Calculated properties

- monoclinic Mo2V2Si7Ge (Cm): AM05 (remark: doubtful: it includes the strain energy of another functional's geometry) mixing enthalpy with respect to Cmme VMoGe4 and Cmme VMoSi4 7.776 meV atom⁻¹